Simulation summary

Al2O3 on Ga-terminated GaAs(001), Ga atom (bonded to 1 O at 1.91 Å and 2 As at 2.47 to 2.49 Å; 0.0 Å from the defect's centre; 0.5 Å into the GaAs from the interface) at a Ga dangling bond (backed by two As and one O) (charge 0; spin moment 1 μB; 0.5 Å into the GaAs from the interface) in a stack; HSE06 (remark: one small model of the interface); ground-state IAO charge of Ga: 0.29 e
pseudomorphic Al0.25Ga0.75N on GaN(0001), Ga atom (bonded to 3 N at 1.96 to 2.00 Å; 1.9 Å from the defect's centre; 6.1 Å into the Al0.25Ga0.75N from the interface at the N face (000-1) of GaN) at an N vacancy (charge 0; spin moment 1 μB; 6.1 Å into the Al0.25Ga0.75N from the interface at the Ga face (0001) of GaN) in a stack; HSE06 (remark: one small model of the interface; the alloy is an ordered stand-in); ground-state IAO charge of Ga: 0.60 e
bilayer of a-Al2O3 on top of a-InGa3Zn2O8, Ga atom (bonded to 3 O at 1.86 to 1.98 Å and 1 Zn at 2.39 Å; 1.4 Å from the defect's centre; 0.6 Å into the amorphous InGa3Zn2O8 from the interface) at an O vacancy (charge 0; 0.2 Å into the amorphous InGa3Zn2O8 from the interface) in a stack; HSE06 (remark: one small model of the interface); ground-state IAO charge of Ga: 0.41 e